{"compound": "InScAsCl", "space_group": "R3m", "system": "at 4 GPa", "method": "r2SCAN+rVV10", "lowest zone-center optical phonon frequency (negative if imaginary) [cm⁻¹]": 37.56}
{"compound": "Br3ClLi4", "space_group": "Pm-3m", "system": "[001]–[110] shear strain: +2.25%", "method": "PBE", "average distance from each atom to its closest neighbor [Å]": 2.716, "shortest Li–neighbor distance in the first coordination shell [Å]": 2.716, "distance from lithium to the furthest atom in its first coordination sphere [Å]": 2.716}
{"compound": "CoCu2Ni", "space_group": "P3m1", "method": "PBEsol", "average DOS within approximately ±0.2 eV of the Fermi level [states/eV per atom]": 0.666, "electron spin polarization in an energy window around E_F [%]": -34.93, "largest single-site spin moment (m_max) [μ_B]": 1.664}
{"compound": "Al4Ni3Pt", "space_group": "P4/mmm", "method": "PBE", "average volume per atom [Å3/atom]": 13}